crystal  case  method  E<sub>vac</sub> − E<sub>CBM</sub> [eV]
BaS  (110) slab, about 11 Å thick, with Sr for the outermost Ba  DFT (PBEsol)  2.54